Within HSE06+D3(BJ), a neutral tungsten vacancy defect in orthorhombic WMoS₃Se (#44) (supercell size: 24 atoms) is found to have a calculated energy gap between occupied and unoccupied states of 0.180 eV.

Zn substituting for B (site 1 of 6) in B8N3P4As (Pmm2) (12.5% Zn) was studied in HSE06 hybrid DFT, where its calculated energy gap between occupied and unoccupied states equals 0.000 eV.

Silicon substituting for copper in hexagonal delafossite YCuO₂ (1 out of 8) was studied in sX-LDA, where its calculated energy gap between occupied and unoccupied states equals 0.782 eV, its total spin moment per cell equals 1 μ_B and its largest local spin magnetic moment μ_spin equals 0.130 μ_B.

Within HSE06 hybrid DFT, As substituting for Sb in In2Ga2P3Sb (Pm) (1 in 4) is found to have a calculated energy gap between occupied and unoccupied states of 0.110 eV.

Within DFT (PBEsol), In4Ga2PAs5 (Pmm2) is found to have a calculated energy gap between occupied and unoccupied states of 0.000 eV.

Chlorine substituting for selenium (site 1 of 2) in trigonal Mo₂SSe₂Te (#156) (25% Cl doping) was studied in DD-PBE0, where its calculated energy gap between occupied and unoccupied states equals 0.000 eV, its total spin moment per cell equals 0.993 μ_B and its largest local spin magnetic moment μ_spin equals 0.829 μ_B.

Within BLYP, carbon substituting for sulfur in rocksalt CdS (#225) (1 out of 16) (remark: doubtful: the moment doesn't fit the electron count, so bands are partly filled on this k-mesh) is found to have a calculated energy gap between occupied and unoccupied states of 0.000 eV.

Arsenic substituting for selenium (4-fold site) in monoclinic Sn₂HgSe₃ (#15) (1 out of 12) was studied in WC, where its calculated energy gap between occupied and unoccupied states equals 0.000 eV.

Within HSE06 hybrid DFT, rhombohedral CuGaSi₂O₆ (#146) is found to have a calculated energy gap between occupied and unoccupied states of 2.432 eV.

Arsenic substituting for sulfur (2-fold site) in monoclinic NaH₂S₂O₄ (#5) (1 out of 8) was studied in DD-r²SCANH, where its calculated energy gap between occupied and unoccupied states equals 4.700 eV, its total spin moment per cell equals 1 μ_B and its largest local spin magnetic moment μ_spin equals 0.393 μ_B.

Within DFT (PBEsol), neutral interstitial zirconium in orthorhombic ZrSi₂C₃ (#25) (supercell size: 24 atoms) is found to have a calculated energy gap between occupied and unoccupied states of 0.000 eV.

Within DD-r²SCANH, calcium substituting for lithium in ferroelectric LiTaO₃ (1 out of 8) is found to have a calculated energy gap between occupied and unoccupied states of 0.000 eV.